Computed values

Crystal	Space group	System	Theory	Remark	Result
amorphous In-Ga-Zn oxide (In:Ga:Zn = 2:1:1)	-	In atom (neighbours O at 2.04, 2.13, 2.22, 2.25 and 2.34 Å; nearest metal Zn at 3.11 Å; 4.52 Å from the defect) at an O vacancy (charge +1; the missing O was bonded to 2 In and 2 Zn; nearest metals Zn at 1.8 Å, Zn at 1.9 Å, In at 2.0 Å, In at 2.4 Å and Ga at 3.7 Å)	HSE06 on r2SCAN geometries	a learned potential made the glass; it may ionize in a larger cell; this form is never the stable one in HSE06	s-orbital spin population in the atom's PAW sphere 0.012 electrons; p-projected spin density integrated over the atomic PAW sphere 0.005 electrons; d component of the site-projected spin magnetisation (PAW sphere) 0.001 electrons
homogeneous gas reaction MoO2I2 + SiH4 → MoH(O)(SiH3O)I2 (addition route)	-	-	ωB97X-D3(BJ)	-	ΔS‡(298 K, 1 bar) relative to separated reactants on the singlet surface -143.2 J/(mol K); vibrational zero-point component of Δ‡H on the singlet PES referenced to the separated reactants 7.0 kJ/mol
amorphous In-Zn oxide (In:Zn = 2:1)	-	O atom (bonded to 3 In and 1 Zn; 3.82 Å from the defect) at an O vacancy holding one H (charge +1; as H on metal; the missing O was bonded to 2 In and 2 Zn; nearest metals In at 2.1 Å, Zn at 2.2 Å, Zn at 2.6 Å, In at 2.6 Å and Zn at 3.3 Å)	HSE06 on r2SCAN geometries	such values missed their lab check; a learned potential made the glass	C_Q (e²qQ/h) of ¹⁷O 3.19 MHz
C6H13NO4 dissolved in water	-	singlet, protonated at alcohol O ×2 and amine N; ligand, in any protonation state: bicinate	B3LYP-D4/C-PCM with no outer waters	-	length of the O–H bond to the most positive H atom 0.969 Å; ZPE 537.3 kJ/mol
asymmetric 44.4° grain boundary (1 -11 5)/(-1 -1 1) (Σ21) in L12 Al3Sc	-	-	DFT (r2SCAN)	-	excess volume per unit area 0.40 Å; shortest aluminum-aluminum distance 2.47 Å; minimum Al–Sc separation 2.68 Å; shortest scandium-scandium distance 3.13 Å
free-standing (112) slab of tetragonal (P42/nmc) HfO2 with 8 cation layers	-	indexed on a 3.6 × 3.6 × 5.2 Å cell, with 3 × (O replaced by 2 F) on each face per 36 Å² cell	r2SCAN+rVV10	not checked against measurements; the film left that phase as it relaxed, and what it became depends on the search	effective coordination number (ECoN) of cation layer 1, counted from the surface (average of the two surfaces) 5.7; effective coordination number (ECoN) of cation layer 2, counted from the surface (average of the two surfaces) 6.7; effective coordination number (ECoN) of cation layer 3, counted from the surface (average of the two surfaces) 6.7; effective coordination number (ECoN) of cation layer 4, counted from the surface (average of the two surfaces) 6.0
dried a-SiO2 with strained, exposed Si sites and 1.4 free OH/nm²	-	reaction [C4H9S]* + MoCl5 → Cl* + [C4H9S]MoCl4 at a full inhibitor layer of butanethiol (bound by BuSH → C4H9S* + H*; 0.7 per nm²), 1.45 nm² cell, gas at 10 Pa	transition-state theory on r2SCAN+rVV10	not checked against measurements; an unconfirmed saddle; one patch of a glass that a learned potential made; the slab has a lower form; with estimated vibrations	log10 of net reaction events per site per second at 250 °C, disregarding competing reactions -2.8; log10 of net reaction events per site per second at 400 °C, disregarding competing reactions -2.5; log10 of net reaction events per site per second at 550 °C, disregarding competing reactions -2.3
the gas-phase dissociation i-C4H10⁺ → iBu + H⁺	-	parent molecule: isobutane	ωB97M-V//ωB97X-D3(BJ)	not checked against measurements	0 K dissociation energy 7.53 eV
homogeneous gas reaction MoOCl4 + CH3OH → Mo(CH3O)(OH)Cl4 (addition route)	-	-	PW6B95-D3(BJ)//ωB97X-D3(BJ)	not checked against measurements	ΔH_r(T = 298 K) 5.6 kJ/mol
elementary step NbBr4* + * → NbBr3* + Br* on NbSi2(10-12) with Si termination	-	-	rev-vdW-DF2	this method missed its lab check	E_a from the adsorbed reactant 0.13 eV
layered Ruddlesden-Popper perovskite Sr5Ti4O13	-	(001) film at -3% biaxial strain, space group Ccce, the ideal Ruddlesden-Popper cell's axes a ≤ b, single domain at 0 K and fixed strain	r2SCAN+rVV10 with PBEsol's Born charges and ε∞	this method missed its lab check	Tr(ε_static)/3 79.9; static dielectric constant perpendicular to the film 103; static dielectric constant ε_0 in the a direction 68.3; b-axis static dielectric constant 68.3; static dielectric tensor component ε_cc 103
Ta-doped β-Ga2O3 (C2/m, 2.5% of Ga sites substituted, 9.5×10²⁰ cm⁻³)	-	periodic array of neutral dopants, site beside 6 O, at the undoped r2SCAN lattice, no spin-orbit coupling	DFT (r2SCAN)	not checked against measurements	percentage contribution of tantalum to the conduction band minimum (CBM) 3.4 %; conduction band edge spin splitting (minority minus majority) 0.036 eV
the reaction Ta(NH2)I* → Ta(NH2)* + I* on N-terminated ε-TaN(10-11)	-	-	r2SCAN+rVV10//rev-vdW-DF2	the same calculation in rev-vdW-DF2 missed its lab check	E_a from the adsorbed reactant 0.19 eV
oxidative addition reaction RhCl(CO) + SiH2Cl2 → Rh(SiH2Cl)Cl2(CO) in the gas phase	-	-	PW6B95-D3(BJ)//ωB97X-D3(BJ)	the same calculation in ωB97M-V missed its lab check on activation energies	transition-state enthalpy relative to the separated reactants at 298 K for the triplet pathway 34.9 kJ/mol
gaseous Co(NH2)⁺	-	cation of: amidocobalt	ωB97M-V//ωB97X-D3(BJ)	-	multiplicity of the electronic ground state 4
amorphous Ga2O3	-	Ga atom (bonded to 5 O; 2.16 Å from the defect) at an O vacancy (charge +2; the missing O was bonded to 3 Ga; nearest metals Ga at 2.2 Å, Ga at 2.3 Å, Ga at 2.7 Å, Ga at 3.3 Å and Ga at 3.8 Å)	HSE06 on r2SCAN geometries	such values missed their lab check; a learned potential made the glass; the sign means little, as η is near 1	C_Q(⁷¹Ga) 6.6 MHz
an O vacancy near the interface of amorphous HfO2 on amorphous SiO2	-	2.7 Å into the amorphous HfO2 from interface 1, total charge 0, reaction: the O vacancy + H2 → 2 H on its cations	r2SCAN+rVV10	one path at one site in one model; not checked against measurements	IS energy referenced to the separated reactants, neutral site and gas-phase H2 1.17 eV; energy of the transition state with respect to the neutral site plus free H2 1.30 eV; energy change from the isolated neutral site and gaseous H2 to the final state -1.32 eV
clean Si(001)-(2×1) with one top-layer C neighbour that is not bonded to the reaction site, at the nearest like site	-	reaction BH3(g) → BH2* + H* (dissociative adsorption) at the two atoms of one dimer (bare Si and bare Si), 2.36 nm² cell	rev-vdW-DF2//r2SCAN+rVV10	not checked against measurements	pre-reaction adsorption energy, negative when bound -1.97 eV; reaction energy ΔE, separated reactants → product -1.95 eV
diamond cubic silicon	Fd-3m	As–Zn complex (As_{Si}–Zn_{Si}), charge +1, spin 1, about C3v symmetry, nucleus: Si with 4 Si at 2.33 to 2.36 Å, 3.86 Å from the atom with the most spin, mean of 3 alike	hybrid DFT (HSE06)	the ground state is unsure; probably depends on the cell's size; the isotropic part lacks core polarization	Fermi-contact hyperfine coupling a for silicon-29 3.04 MHz; silicon-29 dipolar hyperfine coupling constant (A∥ − A_iso)/2 -0.86 MHz
an O vacancy holding one H in amorphous In-Zn oxide (In:Zn = 1:3)	-	mean over 10 sites with 1 In + 3 Zn around the site	hybrid DFT (HSE06)	a learned potential made the glass; not checked against measurements; leaves out levels buried in the valence band; some of its traps are shallow in r2SCAN, and may ionise in a larger cell	E_KS − E_CBM for the filled defect level, q = -1 -0.55 eV
Ru(cyclo[CCHCHCHCH])* on Ru(10-15)	-	-	r2SCAN+rVV10//rev-vdW-DF2	the same calculation in rev-vdW-DF2 missed its lab check	formation energy relative to Ru(s), CH4(g) and H2(g) 4.62 eV
gas-phase reaction NH2F → NHF + H	-	-	PBE0-D3(BJ)	-	initial-state N-H bond length for the ligand that is lost 1.019 Å; total Mayer-Wiberg bond order to the leaving ligand 0.88; compliance-based force constant of the bond that breaks 668 N/m; q_Bader(LG), reactant (LG = leaving group) 0.38 e; D_e to unrelaxed fragments 399 kJ/mol
low-density amorphous InGaZnO4 (5.24 g/cm³)	-	Zn atom (bonded to 4 O at 1.93 to 2.02 Å) (the higher in coupling of 2 such), defect-free, quenched sample 8	LAK on r2SCAN geometries	such values missed their lab check; a learned potential made the glass	⁶⁷Zn quadrupolar coupling constant C_Q -17.1 MHz
amorphous mixed oxide of indium, gallium and zinc in the atomic proportions 4:1:1	-	Ga atom (bonded to 5 O; 3.94 Å from the defect) at an O vacancy holding two H (charge +2; as one H on metal and a hydroxyl; the missing O was bonded to 2 In, 1 Ga and 1 Zn; nearest metals In at 1.6 Å, Ga at 2.4 Å, In at 2.5 Å, Zn at 2.8 Å and In at 3.7 Å)	HSE06 on r2SCAN geometries	such values missed their lab check; a learned potential made the glass	C_Q(⁷¹Ga) 12.7 MHz
corundum (alumina)	-	As replacing Al (As_{Al}), charge +1, spin 1/2, about C3 symmetry, nucleus: Al with 6 O at 1.82 to 1.99 Å, 2.86 Å from the atom with the most spin, mean of 3 alike	PBEsol on HSE06 geometries	this charge is never the stable one; the isotropic part lacks core polarization	²⁷Al Fermi contact coupling A_iso -4.29 MHz; ²⁷Al anisotropic hyperfine constant b (A∥ = a + 2b) 0.39 MHz
Lu/Ta co-substituted Pca2₁ ZrO2 (Lu on 3.12% of cation sites, Ta on 3.12% of cation sites)	-	stress-free, one quasi-random Zr30LuTaO64 cell, single domain, axis 1 the long one and 3 along the polarization as counted from fluorite	r2SCAN+rVV10	not checked against measurements	C11 372 GPa; C22 386 GPa; C33 372 GPa; C23 125 GPa; C13 109 GPa; C12 145 GPa
gaseous SiMe2Br2	-	name: dibromodimethylsilane	ωB97M-V//ωB97X-D3(BJ)	-	Br 4p character of the orbital vacated on vertical ionization 99 %; hole-orbital RMS radius (vertical ionisation) 2.2 Å
Si-F hydrolysis of SiH2(SiH3)-F by H2O (halogen-etched Si cluster model, aqueous)	-	3 further explicit waters, in pure water, associative path	r2SCAN-D4/SMD//B3LYP-D4	this method missed its lab check; in ωB97M-V/SMD it lies below a neighboring minimum, so is no barrier from that side	Gibbs free energy change from the isolated reactants to the second transition state (involving 2 H transfers) at 25 °C 50.2 kJ/mol; relative Gibbs energy of transition state 3 (Si-F cleavage and 2 H transfers, separated reactants = 0, 25 °C) 53.1 kJ/mol
fluorite-type cobalt disilicide	Fm-3m	In–vacancy complex (In_{Co}–V_{Co}), in the lowest form on its migration path	RPBE	not checked against measurements	minimum principal component of the elastic dipole tensor (positive = expansive) 11.5 eV; P_2, elastic dipole tensor eigenvalue with P_1 ≤ P_2 ≤ P_3 (positive for expansion) 15.0 eV; largest principal value of the elastic dipole tensor (positive for lattice expansion) 15.2 eV
cubic titanium nitride (TiN)	Fm-3m	under a constant hydrostatic tension of 2 GPa, in shear on (110) along [1-10], other stresses relaxed, stress and strain counted from the hydrostatic state	DFT (r2SCAN)	-	strain enthalpy at 1.4% shear strain 1.4 meV per atom; strain enthalpy at 3.5% shear strain 8.6 meV per atom; strain enthalpy at 7% shear strain 33.4 meV per atom; strain enthalpy at 10.5% shear strain 72.8 meV per atom
substitutional P impurity at a lattice site 4.6 Å beneath the (100) surface of Mo	-	-	RPBE on rescaled rev-vdW-DF2 geometries	the same calculation in rev-vdW-DF2 missed its lab check on pure metals	substitution energy of P for Mo (P referenced to gas-phase PH3 minus 3/2 H2, Mo to solid Mo) 0.66 eV
the reaction cyclo[CH2CH2CHCHCH]* → CpH* + H* on Al/Ni-terminated NiAl(110)	-	-	harmonic transition-state theory on optB88-vdW//rev-vdW-DF2	the same calculation in rev-vdW-DF2 missed its lab check on barriers	log10(k_f/s⁻¹) at 200 °C 7.6; log10(k_f/s⁻¹) at 300 °C 8.6; log10(k_f/s⁻¹) at 400 °C 9.4; lg(k_rev/s⁻¹) at 300 °C, site-normalised, unit coverages 9.2